Computed values

| compound | symmetry | system | method | remark | result | experiment |
|---|---|---|---|---|---|---|
| CuO | P4_2/mmc, #131 | Br_O, substituted fraction x = 1/16 | r²SCAN | - | lattice constant a 2.943 Å; lattice constant c 5.216 Å; mean distance from the doped site to its 4 nearest neighbours 2.307 Å; change in volume per atom 5.256 % | - |
| Cu2Te3Zr | C2/m, #12 | - | r²SCAN | - | lattice constant a 20.55 Å; lattice constant b 4.092 Å; lattice constant c 7.358 Å; density 6.535 g/cm³; mean distance to the nearest neighbour 2.621 Å; β of the conventional cell 99.09 ° | - |
| Fr2CdTe2 | Ibam | Se substituting for Te, 1 in 12 | HSE | - | lattice constant a 8.117 Å; lattice constant b 15.66 Å; lattice constant c 7.511 Å; mean distance from the doped site to its 2 nearest neighbours 2.703 Å; change in volume per atom -1.261 % | - |
| Zr4GaGe7 | C2 | Hf substituting for Zr (next to 10 Ge), 1 in 16 | r²SCAN | - | lattice constant a 5.367 Å; lattice constant b 5.365 Å; lattice constant c 15.33 Å; mean distance from the doped site to its 10 nearest neighbours 2.896 Å; change in volume per atom -0.139 % | - |
| SrZnSb2 | P4/nmm | Ca substituting for Sr, 1 in 8 | r²SCAN | - | lattice constant a 4.389 Å; lattice constant c 11.52 Å; mean distance from the doped site to its 12 nearest neighbours 3.546 Å; change in volume per atom -0.963 % | - |
| S4Sb6Se2Te3 | Cm, #8 | - | r2SCAN+D3(BJ) | - | lattice constant a 21.05 Å; lattice constant b 4.058 Å; lattice constant c 10.11 Å; density 5.550 g/cm³; mean distance to the nearest neighbour 2.774 Å; β of the conventional cell 104.1 ° | - |
| A15 Cr3Rh | - | vanadium at the Cr position, substituted fraction x = 1/24 | GGA-PBEsol | - | lattice constant a 4.580 Å; mean distance from the doped site to its 14 nearest neighbours 2.675 Å; change in volume per atom 0.441 % | - |
| Ti3TaGa2N2 | P3m1 | Sn substituting for Ti (site 2 of 3), 1 in 12 | r²SCAN | - | lattice constant a 3.010 Å; lattice constant c 13.68 Å; change in volume per atom 2.448 % | - |
| Cu2SbTe3 | Cc, #9 | - | r²SCAN | - | lattice constant a 6.988 Å; lattice constant b 14.64 Å; lattice constant c 7.087 Å | - |
| CF2Ti2 MXene | - | - | r2SCAN+D3(BJ) | - | lattice constant a 3.040 Å; lattice constant c 6.898 Å; density 4.383 g/cm³; mean distance to the nearest neighbour 2.111 Å; mean distance from C to its 6 nearest neighbours 2.090 Å | - |
| NbSe4 | C2/c, #15 | Zr_Nb, substituted fraction x = 1/6 | r²SCAN | - | lattice constant a 8.416 Å; lattice constant b 8.416 Å; lattice constant c 6.529 Å; mean distance from the doped site to its 8 nearest neighbours 2.754 Å; change in volume per atom 1.075 % | - |
| Al2Pd | Pnma, #62 | Au_Pd, substituted fraction x = 1/8 | r²SCAN | - | lattice constant a 5.562 Å; lattice constant b 4.109 Å; lattice constant c 8.044 Å; mean distance from the doped site to its 12 nearest neighbours 2.863 Å; change in volume per atom 2.656 % | - |
| Co4Ga2MnV | R-3m, #166 | - | r²SCAN | - | lattice constant a 4.034 Å; lattice constant c 19.74 Å | - |
| CCo2RuSc | P4/mmm, #123 | - | r²SCAN | - | lattice constant a 3.844 Å; lattice constant c 4.024 Å; density 7.704 g/cm³; mean distance to the nearest neighbour 2.099 Å; mean distance from Ru to its 2 nearest neighbours 2.012 Å | - |
| CdLi4P2 | R-3m, #166 | - | GGA-PBEsol | - | lattice constant a 4.336 Å; lattice constant c 24.06 Å | - |
| Cu3AsSe4 | I-42m | - | r²SCAN | - | lattice constant a 5.565 Å; lattice constant c 11.06 Å | a = 5.57, c = 10.957 Å (tetragonal, sphalerite-like) |
| AsFe | - | film with its surfaces parallel to the (001) planes, ~9 Å thick | GGA-PBEsol | not the ground state; doubtful | lattice constant a 3.251 Å; lattice constant b 5.332 Å; mean distance to the nearest neighbour 2.318 Å; height between the outermost atoms 8.260 Å | - |
| O5Ta2 | Pmmn, #59 | vanadium at the Ta position, doped with 12.5% vanadium | HSE | - | lattice constant a 3.807 Å; lattice constant b 12.82 Å; lattice constant c 3.883 Å; mean distance from the doped site to its 6 nearest neighbours 1.910 Å; change in volume per atom -1.665 % | - |
| Ca2Pt2Ge | Fdd2 | - | r²SCAN | - | lattice constant a 9.796 Å; lattice constant b 15.70 Å; lattice constant c 5.557 Å | - |
| InGa2Al2Sb5 | Cm | - | r²SCAN | - | lattice constant a 14.61 Å; lattice constant b 4.407 Å; lattice constant c 10.79 Å | - |
| chalcopyrite P2SnZn | - | Br_P, substituted fraction x = 1/16 | r²SCAN | - | lattice constant a 5.693 Å; lattice constant c 11.44 Å; mean distance from the doped site to its 4 nearest neighbours 2.784 Å; change in volume per atom 2.447 % | - |
| ZnCo2O4 | I41/amd | Ni substituting for Co, 1 in 8 | GGA-PBEsol | - | lattice constant a 5.692 Å; lattice constant c 8.079 Å; mean distance from the doped site to its 6 nearest neighbours 1.948 Å; change in volume per atom 0.596 % | - |
| Co3Ir3W2 | P-6m2, #187 | - | GGA-PBEsol | - | lattice constant a 5.349 Å; lattice constant c 4.184 Å | - |
| AlB2-type B2Ta | P6/mmm, #191 | Hf_Ta, substituted fraction x = 1/8 | r²SCAN | - | lattice constant a 3.095 Å; lattice constant c 3.325 Å; mean distance from the doped site to its 12 nearest neighbours 2.450 Å; change in volume per atom 0.892 % | - |